DFT results

compound & space group & method & volume per atom [Å^3/atom] \\
\hline
Pd₂In & No. 62 & r2SCAN & 16.5 \\